First-principles data

r2SCAN shifted to the HSE06 gap gives KNaTl2O2 (Cm) a calculated energy difference ΔE (absorption onset minus band gap) of 0.66 eV, a threshold energy for direct absorption of 10 per micrometer of 3.02 eV, an α_dir(589 nm) of 0.00 per μm and an ideal solar conversion efficiency of a 0.5 micron thick PV cell without phonon-assisted absorption of 9.9 %.
r2SCAN predicts that Y4InSn3 (Pmm2) has a compression modulus of 68 GPa.